DFT results

Task: estimate the r²SCAN on HSE06 geometries result for Ti on Mg's site next to a vacancy of Mg in MgO (Fm-3m) (charge +2, spin 1, about C2v symmetry) (remark: HSE06, which gave the structure, may spread the hole too far).
Answer: net spin on all the Mg atoms -0.04 electrons, net spin on all the O atoms 2.05 electrons and net spin on all the Ti atoms 0.00 electrons